DFT results

Task: estimate the r²SCAN result for AlZnPS (space group Pmn21).
Answer: D_calc 3.23 g/cc, decomposition energy ΔEd (compound minus competing phases) -7 meV/atom and crystal binding energy relative to isolated atoms 3.72 eV/atom